Simulation summary

According to r2SCAN+rVV10, the bismuth iron oxide Bi3FeO7 [C222_1, no. 20] has a volume per atom of 13.5 A^3/atom.